Simulation summary

C₁₀H₂₃NOZn (P-1, No. 2)
functional: r²SCAN+rVV10
bulk modulus B: 10 GPa

LaY₂AlC (P4/mmm, No. 123)
functional: r²SCAN
bulk modulus B: 71 GPa

HfGa2Al8 (Immm)
functional: r²SCAN
bulk modulus B: 88 GPa

Sc₂Zr₃Al₃ (Pm, No. 6)
functional: r²SCAN
bulk modulus B: 89 GPa

In₂GeS (I-42d, No. 122)
functional: r²SCAN+rVV10
bulk modulus B: 54 GPa

Tl₂AgCuSe₄ (I-4, No. 82)
functional: r²SCAN+rVV10
bulk modulus B: 54 GPa

Ta₃S₅ (P1, No. 1)
functional: r²SCAN
bulk modulus B: 98 GPa

15R-zinc sulfide
functional: r²SCAN
bulk modulus B: 78 GPa
experimental value: ZnS (sphalerite, F-43m): bulk modulus = 76.5 GPa

Sr₂GaSiP (P2₁/m, No. 11)
functional: r²SCAN+rVV10
bulk modulus B: 41 GPa

IrPt₄ (R-3m, No. 166)
functional: r²SCAN
bulk modulus B: 290 GPa

K₃SnIrCl₈ (Pmn2₁, No. 31)
functional: r²SCAN+rVV10
bulk modulus B: 19 GPa

Ag₂FeGeS₄ (I-4, No. 82)
functional: r²SCAN
bulk modulus B: 65 GPa

Mg₂PdSn (P4/mmm, No. 123)
functional: r²SCAN
bulk modulus B: 65 GPa

CaNi₄Sn₂ (I4/mcm, No. 140)
functional: r²SCAN
bulk modulus B: 121 GPa

CaLa2Mn3O9 (P-3c1)
functional: r²SCAN+U
bulk modulus B: 181 GPa

C₁₅H₁₄O₂ (P-1, No. 2)
functional: r²SCAN+rVV10
bulk modulus B: 12 GPa

Hf₅Te₄ (I4/m, No. 87)
functional: r²SCAN
bulk modulus B: 83 GPa

SrYNi₂As₂ (P-3m1, No. 164)
functional: r²SCAN
bulk modulus B: 93 GPa

Ti₄NbTe₈ (C2/m, No. 12)
functional: r²SCAN+rVV10
bulk modulus B: 52 GPa

Sr₂Rh₅InSi₂ (P4/mbm, No. 127)
functional: r²SCAN
bulk modulus B: 117 GPa

BaLaTe₂ (R-3m, No. 166)
functional: r²SCAN+rVV10
bulk modulus B: 45 GPa

VPtB (Cmcm, No. 63)
functional: r²SCAN
bulk modulus B: 260 GPa

HfTa₃B₄ (Pmm2, No. 25)
functional: r²SCAN
bulk modulus B: 271 GPa

V₃WMo₈ (Immm, No. 71)
functional: r²SCAN
bulk modulus B: 259 GPa

Sr₂CaSe₃ (Immm, No. 71)
functional: r²SCAN+rVV10
bulk modulus B: 49 GPa

La₅Sn₂Ge (Pbam, No. 55)
functional: r²SCAN
bulk modulus B: 48 GPa

CsClF₆ (R-3m, No. 166)
functional: r²SCAN
bulk modulus B: 13 GPa

YNi₄Zn (F-43m, No. 216)
functional: r²SCAN
bulk modulus B: 151 GPa

C15 Laves phase BaRh₂
functional: r²SCAN
bulk modulus B: 105 GPa

Hf₅ZrN₄ (C2/m, No. 12)
functional: r²SCAN
bulk modulus B: 212 GPa

La₃NiSi₃ (Imm2, No. 44)
functional: r²SCAN
bulk modulus B: 70 GPa

Cr₃Ni₂Rh₃ (Immm, No. 71)
functional: r²SCAN
bulk modulus B: 196 GPa